Calculated properties

With PBEsol ΔSCF on r²SCAN+rVV10 geometries, we obtain for a surface Cu atom (bonded to 9 Cu, and to F of the adsorbate; level with the adsorbate-free surface's top heavy atom; one of 3 alike) beside adsorbed atomic F on bare Cu(111) (coverage 1.14 per nm²) (remark: its lab check passed, but had no case like this) a Cu 2p3/2 BE (vs. EF, one-point calibration to experiment) of 932.34 eV and a XPS chemical shift of Cu 2p3/2 from the substrate component of -0.47 eV.